Simulation summary

4H-SiC in P6_3mc, #186, H-O pair (H_{i}–O_{i}), 4H polytype, charge 0, spin 1/2, about C1 symmetry, nucleus: C with 4 Si at 1.87 to 1.90 Å, 4.57 Å from the atom with the most spin
functional: r²SCAN on HSE06 geometries
remark: this charge is never the stable one; in a test radical the isotropic part was over 25% off the all-electron value
isotropic ¹³C hyperfine coupling constant: 23.5 MHz
axial component b of the carbon-13 hyperfine tensor (A∥ = a + 2b): 1.22 MHz

C in Fd-3m, Mg on C's site, charge 0, spin 1, about C3v symmetry, nucleus: C with 4 C at 1.53 to 1.54 Å, 3.7 Å from the atom with the most spin, mean of 6 alike
functional: r²SCAN on HSE06 geometries
remark: in a test radical the isotropic part was over 25% off the all-electron value
isotropic ¹³C hyperfine coupling constant: 3.14 MHz
axial component b of the carbon-13 hyperfine tensor (A∥ = a + 2b): 0.85 MHz